- I4/m Ga2Te5(100) on I4122 CdAs2(100): r2SCAN+rVV10 with HSE06 band edges VBM of the film relative to the substrate -0.256 eV, CBM of the film relative to the substrate 0.330 eV
- Li₂O(111) contacted by monoclinic MoO₂(10-1), lattice match 2: r2SCAN+rVV10 with HSE06 band edges (remark: this method failed a lab check: a barrier's change between two metals on one substrate) n-type barrier height 5.76 eV, p-type barrier height 0.909 eV
- AlₓGa₁₋ₓN (x = 0.1875)/InₓAl₁₋ₓN (x = 0.375), pseudomorphic on GaN(10−10): HSE06 with spin–orbit coupling theoretical band gap E_g of the first layer 3.50 eV, theoretical band gap E_g of the second layer 2.91 eV
- BiTaO₄(100) contacted by Al(111), lattice match 2: r2SCAN+rVV10 with HSE06 band edges (remark: this method failed a lab check: a barrier's change between two metals on one substrate) n-type barrier height 1.16 eV, p-type barrier height 3.06 eV
- Ta(110) on top of InAs(110): r2SCAN+rVV10 shortest nearest-neighbor distance across the interface 2.54 Å, interface dipole 0.410 eV
- BaF₂(110) on top of CaSe(100), lattice match 2: r2SCAN+rVV10 work of separation (WoS) 0.547 J/m², shortest nearest-neighbor distance across the interface 2.20 Å, interface dipole -1.63 eV
- SmSF(001) on top of CsPbCl₃(100): r2SCAN+rVV10 work of separation (WoS) 0.653 J/m², shortest nearest-neighbor distance across the interface 2.66 Å, interface dipole 1.61 eV
- Fm-3m TaN(100) on Fm-3m HfN(100): r2SCAN+rVV10 work of separation (WoS) 3.96 J/m², shortest nearest-neighbor distance across the interface 2.15 Å, CPD 0.938 eV
- Cu(111) on an Y₂Si₂O₇(110) (thortveitite type) substrate: r2SCAN+rVV10 with HSE06 band edges n-type barrier height 2.54 eV
- PtS(100) on top of hexagonal MoTe₂(0001): r2SCAN+rVV10 work of separation (WoS) 0.896 J/m², shortest nearest-neighbor distance across the interface 2.67 Å, interface dipole 0.699 eV
- BaSnO₃(110) on top of cubic CdSe(110), lattice match 2: r2SCAN+rVV10 work of separation (WoS) 1.18 J/m², shortest nearest-neighbor distance across the interface 2.41 Å, interface dipole -0.696 eV
- a-Nb₀.₇Ti₀.₃O₂.₃₅ in contact with GaN: DFT-r2SCAN (remark: a learned potential made the glass) insulator mass density ρ 3.11 g cm⁻³, optical dielectric constant of the insulator 3.55
- InP/ZnTe, pseudomorphic on InAs₀.₅P₀.₅(110): HSE06 with spin–orbit coupling (remark: this method failed a lab check: barrier for electrons) CBM of the second layer relative to the first layer 1.26 eV
- LaN(100) on top of Ta₃N₅(110): r2SCAN+rVV10 work of separation (WoS) 1.63 J/m², shortest nearest-neighbor distance across the interface 2.02 Å, interface dipole -2.64 eV
- YSb(100) on top of GdSb(100): r2SCAN+rVV10 work of separation (WoS) 1.50 J/m², shortest nearest-neighbor distance across the interface 3.10 Å, CPD -0.0169 eV
- Mg₂V₂O₇(001) contacted by ZrAl₃(101): r2SCAN+rVV10 with HSE06 band edges (remark: this method failed a lab check: a barrier's change between two metals on one substrate) n-type barrier height 0.342 eV, p-type barrier height 3.88 eV
- ZrSe₃(001) on top of AlN(11-20): r2SCAN+rVV10 work of separation (WoS) 0.407 J/m², shortest nearest-neighbor distance across the interface 2.86 Å, interface dipole -0.615 eV
- R3m BaTiO3(11-20) on P-4m2 InGaAs2(100) [zincblende (110)]: r2SCAN+rVV10 work of separation (WoS) 1.08 J/m², shortest nearest-neighbor distance across the interface 1.97 Å, interface dipole -2.18 eV
- Fd-3m Gd2Ti2O7(110) on Fd-3m Ge(110): r2SCAN+rVV10 work of separation (WoS) 0.790 J/m², shortest nearest-neighbor distance across the interface 1.92 Å, interface dipole -1.38 eV
- SrGa₂Te₄(010) contacted by Rh₂P(111): r2SCAN+rVV10 with HSE06 band edges (remark: this method failed a lab check: a barrier's change between two metals on one substrate) n-type barrier height 0.0271 eV, p-type barrier height 0.820 eV
- Cu₆Sn₅(110) on top of Mg(10-11): r2SCAN+rVV10 work of separation (WoS) 1.66 J/m², shortest nearest-neighbor distance across the interface 2.52 Å, CPD 0.521 eV
- ZnTe(110) contacted by VP(10-10), lattice match 2: r2SCAN+rVV10 with HSE06 band edges (remark: this method failed a lab check: a barrier's change between two metals on one substrate) n-type barrier height 1.13 eV, p-type barrier height 0.900 eV
- Ag(100) on top of Ba₅Sb₄(100): r2SCAN+rVV10 (remark: this method failed a lab check: work of separation) work of separation (WoS) 1.42 J/m²
- SrMg(100) on top of Cu(111), lattice match 4: r2SCAN+rVV10 work of separation (WoS) 2.17 J/m², shortest nearest-neighbor distance across the interface 2.45 Å, CPD -1.44 eV
- AuSn(0001) on top of HfO₂(010) [Pbca]: r2SCAN+rVV10 shortest nearest-neighbor distance across the interface 2.11 Å, interface dipole -0.305 eV
- Hf₆Zn₆N in #227, (110)-oriented surface: DFT-r2SCAN surface energy σ 2.0 J/m²
- Y₃Ge₅(010) on top of NbPd₃(112), lattice match 3: r2SCAN+rVV10 work of separation (WoS) 2.76 J/m², shortest nearest-neighbor distance across the interface 2.54 Å, CPD -1.12 eV
- Ba₃ZnNb₂O₉ in #164: DFT-r2SCAN atomic volume 14 Å3/atom
- V(110) on a BaO-terminated BaZrO₃(001) (cubic perovskite type) substrate: r2SCAN+rVV10 with HSE06 band edges n-type barrier height 0.516 eV
- PtTe₂(0001) on top of Y₂O₃(110): r2SCAN+rVV10 shortest nearest-neighbor distance across the interface 2.95 Å, interface dipole 0.655 eV
- Aea2 Si2CN4(100) on F-43m CuI(110): r2SCAN+rVV10 with HSE06 band edges VBM of the film relative to the substrate -2.24 eV, CBM of the film relative to the substrate 0.970 eV
- RuGa₂(111)/CaH₂(011) heterojunction: r2SCAN+rVV10 with HSE06 band edges VBM of the film relative to the substrate 3.36 eV, CBM of the film relative to the substrate -0.179 eV